Computed values

orthorhombic ordered HgSe0.125Te0.875 (Pmm2)
functional: MACE-MPA-0 (machine-learned potential)
lowest optical phonon at the zone centre (negative if imaginary): 22.18 cm⁻¹

monoclinic InBAs2 (Cm)
functional: PBEsol+D3
density of states within about 0.4 eV of the Fermi level: 0.112 states/eV per atom